Simulation summary

r²SCAN+rVV10 run on AuAgSn3 (C2), +3.6% shear, axes [001] and [010] finished: electronic density of states near the Fermi level (within about 0.2 eV) = 0.350 states/eV per atom
PBE run on rhombohedral BiFeO3 (R3c), at 15 gigapascals finished: calculated band gap E_g = 0.7 eV